formula & symmetry & theory & result \\
\hline
RbThBS₄ & #11 & r2SCAN meta-GGA & mean Bader basin volume (Rb) 28.7 Å³; mean Bader basin volume (Th) 20.3 Å³; mean Bader basin volume (B) 3.9 Å³; mean Bader basin volume (S) 29.3 Å³ \\
Ga$_2$Ag$_7$ & P$\bar{3}$1m, no. 162 & r2SCAN meta-GGA & mean Bader basin volume (Ag) 17.4 Å³; mean Bader basin volume (Ga) 15.9 Å³ \\
Sn$_3$AuCa$_3$Ge$_2$ & P$\bar{6}$2m, no. 189 & r2SCAN meta-GGA & mean Bader basin volume (Ca) 14.7 Å³; mean Bader basin volume (Au) 26.8 Å³; mean Bader basin volume (Sn) 28.9 Å³; mean Bader basin volume (Ge) 32.0 Å³ \\
CuRh$_2$Sr & R3m, no. 160 & r2SCAN meta-GGA & mean Bader basin volume (Sr) 20.3 Å³; mean Bader basin volume (Rh) 23.3 Å³; mean Bader basin volume (Cu) 17.3 Å³ \\